DFT (r2SCAN) run on La8RuPd2 [C2/m], 99Ru Mössbauer spectroscopy finished: Ru quadrupole interaction eQV_zz = -0.18 mm/s, electric field gradient (EFG) Vzz at ruthenium nuclei = -2.31 ×10²¹ V/m², Ru quadrupolar asymmetry parameter ηQ = 0.55
r2SCAN+rVV10 shifted to the HSE06 gap run on C12H8Cl2N2 [P2_1/c] finished: Abbe number = 10
r2SCAN+U+rVV10 shifted to the HSE06 gap run on NiClF3 [P1] finished: linear absorption coefficient (direct transitions, 589 nm) = 16 per μm
r2SCAN+rVV10 shifted to the HSE06 gap run on CsVSe2S [P-1] finished: refractive index n for 589 nm light polarised at 31° to the c axis = 2.71, refractive index for 589 nm light polarised at an angle of 5° to the b-axis = 3.43, principal refractive index at 589 nm (axis close to the bc-plane normal) = 3.63
DFT (r2SCAN) run on Ni7Ge4 [Imm2] finished: width of the photon-energy range with hyperbolic dispersion = 0.00 eV
r2SCAN+rVV10 run on Si(111)/Nb2O5(111) stack finished: work of separation = 1.63 J/m^2, dipole-induced potential shift at the interface = 0.00 eV
r2SCAN+rVV10 run on Pm-3m FeNi3(111) on P-62m TaN(10-10) finished: work of separation = 3.69 J/m^2, minimum interfacial distance = 2.04 Å, contact potential = 0.41 eV
DFT (r2SCAN) run on Cu2Mn3O8 [C2] finished: Curie temperature TC = 173 K, magnetic transition temperature from mean-field theory (MFT) = 254 K, Weiss temperature = -57 K, bandwidth of spin-wave excitations = 167 meV, spin-wave stiffness = 125 meV Å², exchange stiffness = 2.7 pJ/m
DFT (r2SCAN) run on HfCrGe [Pnma] finished: AFM–PM transition temperature TN = 1000 K, highest magnon speed = 98 km s⁻¹, velocity of the slowest spin waves = 79 km s⁻¹
r2SCAN+rVV10 and r2SCAN run on AgInGeSe4 [I-4] finished: hole polaron stabilization energy = 21 meV
DFT (r2SCAN) run on BiRuO4 [P2_1/c] finished: velocity of the slowest spin waves = 20 km s⁻¹
DFT (r2SCAN) run on La3PtGe2 [Pnma] finished: electric field gradient (EFG) Vzz at platinum nuclei = 49.2 ×10²¹ V/m², Pt quadrupolar asymmetry parameter ηQ = 0.23